{"formula": "LaRu3B2", "sg": "P6/mmm", "case": "(11-21) surface", "xc": "learned potential, on a structure that it relaxed and DFT didn't", "MLIP adsorption energy E_ads of N at the MLIP-relaxed geometry [eV]": -1.16, "MLIP adsorption energy E_ads of O at the MLIP-relaxed geometry [eV]": -1.37, "nitrogen adsorption energy minus oxygen adsorption energy with structures relaxed and evaluated by a machine-learning potential [eV]": 0.21}
{"formula": "Rh6Ir4Pt", "sg": "C2/m", "case": "(51-1) surface", "xc": "PET-MAD, on a structure that it relaxed and DFT didn't", "MLIP adsorption energy E_ads of N at the MLIP-relaxed geometry [eV]": -0.56, "MLIP adsorption energy E_ads of O at the MLIP-relaxed geometry [eV]": 0.31, "nitrogen adsorption energy minus oxygen adsorption energy with structures relaxed and evaluated by a machine-learning potential [eV]": -0.87}